- Ru(0001), with a full layer of H in fcc hollows, surface Ru atom (bonded to 2 H and 9 Ru, and to O of the adsorbate; level with the adsorbate-free surface's top heavy atom; one of 2 alike) beside reacted Co(CO)3(NO) (turned into C3HCoNO4 (with H from the slab, on H and Ru)), coverage 0.99 per nm²: r²SCAN+rVV10 (remark: other products may be lower) d_min(Ru–H) 1.88 Å, longest Ru–H bond length 1.90 Å, smallest bond length d(Ru–Ru) 2.57 Å, longest Ru-Ru bond distance 2.77 Å, d(Ru–O_ads) 2.21 Å